{"compound": "TiNb5Ta2C6", "space_group": "Amm2, orthorhombic", "method": "MS0", "density of states N(E) averaged over approximately E_F ± 0.4 eV [states/eV per atom]": 0.427}
{"compound": "Ru2Si", "space_group": "Pnma, orthorhombic", "system": "Li_Si, 1 of 8 replaced", "method": "DFT (r2SCAN)", "density of states N(E) averaged over approximately E_F ± 0.4 eV [states/eV per atom]": 0.832}